{"formula": "Au2 Bi1 Pd7", "sg": "#12", "xc": "r2SCAN+rVV10", "formation energy ΔE_cp relative to the most competing phases [meV per atom]": 5}
{"formula": "ReRh2Ir", "sg": "P3m1", "xc": "DFT (r2SCAN)", "formation energy ΔE_cp relative to the most competing phases [meV per atom]": 52, "DOS at E_F [per eV per atom]": 0.99}